1. Cs2AuPCl6 (P4/mmm, #123): PET-OMAD-S (machine-learned potential) bulk modulus 30 GPa
2. Mg2Cd3ZnTe6 (C222, #21), -0.5% uniaxial strain along [100]: PBE calculated band gap 1.16 eV
3. Pb6O (P-31c, #163), -1% biaxial strain in the (0001) plane: PBE density of states within about 0.4 eV of the Fermi level 0.462 states/eV per atom, mean in-plane stress, positive in tension -0.361 GPa
4. Zr3O (R32, #155), -2% uniaxial strain along [11-20]: LDA density of states within about 0.4 eV of the Fermi level 0.640 states/eV per atom, energy relative to the unstrained cell 3.220 meV/atom, uniaxial stress, positive in tension -2.879 GPa
5. HfNbZr2S8 (C222, #21): PBEsol volume 21.3 Å³ per atom
6. Ti2Al3C4 (P6_3/mmc, #194): r2SCAN volume 10.7 Å³ per atom
7. HfTe2 (P-3m1, #164): LDA density of states within about 0.2 eV of the Fermi level 0.307 states/eV per atom, mean Fermi velocity 5.193 10⁵ m/s
8. Cd2HfO4 (Pbam, #55): PBE bulk modulus 92 GPa